amorphous InGaZnO4, O atom (neighbours Ga at 1.81 Å (which has 4 O), In at 2.06 Å (6 O), In at 2.10 Å (5 O)), defect-free, quenched sample 8, 1 eV broadening, energy scale calibrated to ZnO's measured peak by LAK with a full core hole on r²SCAN geometries (remark: such values missed their lab check; a learned potential made the glass) => onset of the O K-edge absorption (where the cross-section reaches 0.25 Mb) 531.92 eV, centroid of the O K-edge absorption (over 528 to 548 eV) 538.76 eV, peak energy of the O K-edge absorption (1st of 3 peaks) 533.2 eV, peak energy of the O K-edge absorption (2nd of 3 peaks) 536.1 eV, peak energy of the O K-edge absorption (3rd of 3 peaks) 538.7 eV
a-In-Zn-O (cation ratio In:Zn = 1:1), O atom (neighbours In at 2.12 Å (which has 6 O), In at 2.13 Å (6 O), In at 2.15 Å (6 O), In at 2.57 Å (5 O)), defect-free, melt-quenched sample 2, broadened by 1 eV, energy scale aligned to the experimental peak of ZnO by LAK with a full core hole on r²SCAN geometries (remark: such values missed their lab check; a learned potential made the glass) => onset of the O K-edge absorption (where the cross-section reaches 0.25 Mb) 531.42 eV, centroid of the O K-edge absorption (over 528 to 548 eV) 538.16 eV, peak energy of the O K-edge absorption (1st of 2 peaks) 533.4 eV, peak energy of the O K-edge absorption (2nd of 2 peaks) 538.3 eV
amorphous multicomponent oxide with In, Ga and Zn cations in a mole ratio of 1:1:4, O atom (neighbours Ga at 1.94 Å (which has 5 O), Zn at 2.00 Å (4 O), Zn at 2.11 Å (5 O), In at 2.11 Å (5 O)), defect-free, melt-quenched sample 1, broadened by 1 eV, energy scale aligned to the experimental peak of ZnO by LAK with a full core hole on r²SCAN geometries (remark: such values missed their lab check; a learned potential made the glass) => onset of the O K-edge absorption (where the cross-section reaches 0.25 Mb) 531.89 eV, centroid of the O K-edge absorption (over 528 to 548 eV) 538.70 eV, peak energy of the O K-edge absorption (1st of 2 peaks) 535.7 eV, peak energy of the O K-edge absorption (2nd of 2 peaks) 538.1 eV
amorphous multicomponent oxide with In, Ga and Zn cations in a mole ratio of 2:1:2, O atom (neighbours In at 2.12 Å (which has 5 O), In at 2.16 Å (6 O), In at 2.21 Å (6 O), In at 2.25 Å (7 O)), defect-free, melt-quenched sample 1, broadened by 1 eV, energy scale aligned to the experimental peak of ZnO by r²SCAN with a full core hole (remark: such values missed their lab check; a learned potential made the glass) => onset of the O K-edge absorption (where the cross-section reaches 0.25 Mb) 531.78 eV, centroid of the O K-edge absorption (over 528 to 548 eV) 538.56 eV, peak energy of the O K-edge absorption (1st of 3 peaks) 533.6 eV, peak energy of the O K-edge absorption (2nd of 3 peaks) 539.2 eV, peak energy of the O K-edge absorption (3rd of 3 peaks) 547.2 eV
a-In-Ga-O (cation ratio In:Ga = 1:1), O atom (neighbours Ga at 1.85 Å (which has 5 O), In at 2.02 Å (6 O), In at 2.22 Å (6 O)), defect-free, melt-quenched sample 2, broadened by 1 eV, energy scale aligned to the experimental peak of ZnO by r²SCAN with a full core hole (remark: such values missed their lab check; a learned potential made the glass) => onset of the O K-edge absorption (where the cross-section reaches 0.25 Mb) 531.51 eV, centroid of the O K-edge absorption (over 528 to 548 eV) 538.73 eV, peak energy of the O K-edge absorption (1st of 5 peaks) 532.8 eV, peak energy of the O K-edge absorption (2nd of 5 peaks) 534.6 eV, peak energy of the O K-edge absorption (3rd of 5 peaks) 538.9 eV, peak energy of the O K-edge absorption (4th of 5 peaks) 541.5 eV
amorphous multicomponent oxide with In, Ga and Zn cations in a mole ratio of 1:3:2, O atom (of a hydroxyl; neighbours Ga at 1.89 Å (which has 4 O), Zn at 2.10 Å (4 O); H at 0.970 Å; 0.97 Å from the defect) at interstitial H (charge +1; as a hydroxyl; nearest metals Ga at 2.3 Å, Zn at 2.4 Å, Ga at 3.3 Å, Zn at 3.3 Å and Zn at 3.4 Å), broadened by 1 eV, energy scale aligned to the experimental peak of ZnO by r²SCAN with half a core hole (remark: such values missed their lab check; a learned potential made the glass) => onset of the O K-edge absorption (where the cross-section reaches 0.25 Mb) 534.23 eV, centroid of the O K-edge absorption (over 528 to 548 eV) 540.03 eV, peak energy of the O K-edge absorption (1st of 2 peaks) 537.1 eV, peak energy of the O K-edge absorption (2nd of 2 peaks) 542.1 eV
amorphous multicomponent oxide with In, Ga and Zn cations in a mole ratio of 10:1:1, O atom (neighbours Ga at 1.86 Å (which has 4 O), In at 2.15 Å (6 O), In at 2.20 Å (6 O), In at 2.32 Å (7 O)), defect-free, melt-quenched sample 1, broadened by 1 eV, energy scale aligned to the experimental peak of ZnO by r²SCAN with half a core hole (remark: such values missed their lab check; a learned potential made the glass) => onset of the O K-edge absorption (where the cross-section reaches 0.25 Mb) 532.09 eV, centroid of the O K-edge absorption (over 528 to 548 eV) 538.96 eV, peak energy of the O K-edge absorption (1st of 2 peaks) 533.7 eV, peak energy of the O K-edge absorption (2nd of 2 peaks) 538.5 eV
amorphous In-Ga-Zn oxide (In:Ga:Zn = 4:2:3), O atom (neighbours Ga at 1.78 Å (which has 4 O), In at 2.05 Å (5 O)), defect-free, quenched sample 4, 1 eV broadening, energy scale calibrated to ZnO's measured peak by LAK with a full core hole on r²SCAN geometries (remark: such values missed their lab check; a learned potential made the glass) => onset of the O K-edge absorption (where the cross-section reaches 0.25 Mb) 530.96 eV, centroid of the O K-edge absorption (over 528 to 548 eV) 538.22 eV, peak energy of the O K-edge absorption (1st of 4 peaks) 533.6 eV, peak energy of the O K-edge absorption (2nd of 4 peaks) 536.9 eV, peak energy of the O K-edge absorption (3rd of 4 peaks) 540.9 eV, peak energy of the O K-edge absorption (4th of 4 peaks) 545.0 eV
amorphous multicomponent oxide with In, Ga and Zn cations in a mole ratio of 1:1:2, O atom (neighbours Zn at 1.83 Å (which has 3 O), Ga at 1.85 Å (4 O), Zn at 1.95 Å (5 O); 3.48 Å from the defect) at an O vacancy (charge +2; the missing O was bonded to 1 Ga and 2 Zn; nearest metals Zn at 2.4 Å, Zn at 2.5 Å, Ga at 3.0 Å, Zn at 3.6 Å and Zn at 3.6 Å), broadened by 1 eV, energy scale aligned to the experimental peak of ZnO by r²SCAN with a full core hole (remark: such values missed their lab check; a learned potential made the glass) => onset of the O K-edge absorption (where the cross-section reaches 0.25 Mb) 531.95 eV, centroid of the O K-edge absorption (over 528 to 548 eV) 538.89 eV, peak energy of the O K-edge absorption (1st of 3 peaks) 534.5 eV, peak energy of the O K-edge absorption (2nd of 3 peaks) 535.9 eV, peak energy of the O K-edge absorption (3rd of 3 peaks) 545.1 eV
amorphous multicomponent oxide with In, Ga and Zn cations in a mole ratio of 3:1:1, O atom (neighbours Ga at 1.87 Å (which has 4 O), In at 2.13 Å (5 O), In at 2.16 Å (5 O)), defect-free, melt-quenched sample 4, broadened by 1 eV, energy scale aligned to the experimental peak of ZnO by LAK with a full core hole on r²SCAN geometries (remark: such values missed their lab check; a learned potential made the glass) => onset of the O K-edge absorption (where the cross-section reaches 0.25 Mb) 532.12 eV, centroid of the O K-edge absorption (over 528 to 548 eV) 538.64 eV, peak energy of the O K-edge absorption (1st of 3 peaks) 534.3 eV, peak energy of the O K-edge absorption (2nd of 3 peaks) 540.7 eV, peak energy of the O K-edge absorption (3rd of 3 peaks) 547.2 eV
amorphous multicomponent oxide with In, Ga and Zn cations in a mole ratio of 5:1:6, O atom (neighbours In at 2.07 Å (which has 5 O), In at 2.07 Å (5 O), In at 2.12 Å (5 O); 2.74 Å from the defect) at an O vacancy (charge +2; the missing O was bonded to 1 In, 1 Ga and 1 Zn; nearest metals Zn at 2.4 Å, Ga at 2.7 Å, In at 2.8 Å, Zn at 3.2 Å and Zn at 3.3 Å), broadened by 1 eV, energy scale aligned to the experimental peak of ZnO by LAK with a full core hole on r²SCAN geometries (remark: such values missed their lab check; a learned potential made the glass) => onset of the O K-edge absorption (where the cross-section reaches 0.25 Mb) 531.16 eV, centroid of the O K-edge absorption (over 528 to 548 eV) 538.17 eV, peak energy of the O K-edge absorption (1st of 3 peaks) 533.0 eV, peak energy of the O K-edge absorption (2nd of 3 peaks) 538.0 eV, peak energy of the O K-edge absorption (3rd of 3 peaks) 542.8 eV
amorphous multicomponent oxide with In, Ga and Zn cations in a mole ratio of 5:1:3, O atom (of a hydroxyl; neighbours Zn at 2.01 Å (which has 4 O), In at 2.17 Å (5 O), In at 2.30 Å (6 O); H at 1.002 Å; 1.0 Å from the defect) at interstitial H (charge +1; as a hydroxyl; nearest metals Zn at 2.2 Å, Ga at 2.5 Å, In at 2.7 Å, In at 2.7 Å and In at 2.7 Å), broadened by 1 eV, energy scale aligned to the experimental peak of ZnO by r²SCAN with half a core hole (remark: such values missed their lab check; a learned potential made the glass; the structure isn't a minimum in HSE06) => onset of the O K-edge absorption (where the cross-section reaches 0.25 Mb) 532.97 eV, centroid of the O K-edge absorption (over 528 to 548 eV) 540.16 eV, peak energy of the O K-edge absorption (1st of 2 peaks) 536.1 eV, peak energy of the O K-edge absorption (2nd of 2 peaks) 541.6 eV